Simulation summary

* Cs$_{2}$Au$_{2}$Sn in I4$_{1}$/amd, no. 141: DFT-r2SCAN volume 38.2 Å³/atom
* Co$_{3}$Ni$_{2}$PdCu$_{4}$ in P4/mmm, no. 123: DFT-r2SCAN (remark: the magnetic order is undecided) largest atomic moment 2.01 μB, magnetisation 0.00 T, size of the spin polarisation at Fermi level 0.00 %, lead of parallel spins over the best other order -1 meV per magnetic atom
* Cr$_{7}$N in P4/mmm, no. 123: DFT-r2SCAN largest atomic moment 3.29 μB, magnetisation 0.56 T, size of the spin polarisation at Fermi level 28 %
* LaMn2N2 in P-3m1, (0001) surface: DFT-r2SCAN work function 2.89 eV
* SrScZrN$_{3}$ in Imm2, no. 44: DFT-r2SCAN volume 15.1 Å³/atom
* AlPO$_{4}$ in P6$_{4}$22, no. 181: DD-RSH-CAM calculated excess of the least direct gap over the band gap by DD-RSH-CAM 0.01 eV
* CrGa$_{4}$Ge in Cm, no. 8: DFT-r2SCAN magnetic moment 0.00 μB/atom
* Ta$_{3}$Te in P2$_{1}$/m, no. 11: DFT-r2SCAN bulk modulus 39 GPa
* BaNiInO4 in P-1: r2SCAN+U formation energy -1.81 eV/atom
* ordered In$_{0.5}$Ga$_{0.5}$VO$_{3}$ in Cm, no. 8: r2SCAN+U calculated least direct gap 1.05 eV
* Sr2HgPb in P4/mmm, reaction: uptake_N2: the RPA on a reaction (on r2SCAN's orbitals, with some energies from r2SCAN) (remark: from its rivals) energy given off on taking up N2 by the RPA 0.27 eV per molecule
* CrGeV$_{2}$O$_{6}$ in R3, no. 146: r2SCAN+rVV10 shear modulus 113 GPa, Young's modulus 290 GPa
* CuAlCrO$_{4}$ in Imma, no. 74: r2SCAN+U largest atomic moment 2.40 μB, magnetisation 0.34 T, lead of parallel spins over the best other order -78 meV per magnetic atom
* BaAg$_{2}$Se$_{2}$ in I4$_{1}$/amd, no. 141: DFT-r2SCAN density 5.72 g/cm³, energy above competing phases 33 meV/atom, cohesive energy 3.58 eV/atom
* Li3MnGe4As2 in Pmmn: DFT-r2SCAN bulk modulus 50 GPa
* AlSiNSeF$_{2}$ in Cc, no. 9: r2SCAN+rVV10 density 3.45 g/cm³, energy above competing phases 95 meV/atom, cohesive energy 5.21 eV/atom
* Mg$_{2}$O(CN$_{2}$) in C2/m, no. 12: r2SCAN+rVV10 formation energy -1.45 eV/atom
* W$_{3}$Sn$_{2}$ in Pmma, no. 51: DFT-r2SCAN formation energy 0.07 eV/atom
* Ba2ZnAs2 in Ibam: DFT-r2SCAN shear modulus 22 GPa, Young's modulus 55 GPa
* TlMnO$_{3}$ in Pnma, no. 62: DFT-r2SCAN volume 11.3 Å³/atom
* Bi$_{2}$RuO$_{6}$ in C2/c, no. 15, (10$\bar{1}$) surface plane: DFT-r2SCAN surface energy 0.78 J/m2
* Li2V(PO4)F2 in Pnma, element: Li: r2SCAN+U calculated band gap with all the Li removed 1.87 eV
* BaMoS$_{4}$ in I4$_{1}$/a, no. 88: DFT-r2SCAN formation energy -1.19 eV/atom
* ScGe3N5 in I4/m: DFT-r2SCAN formation energy -0.54 eV/atom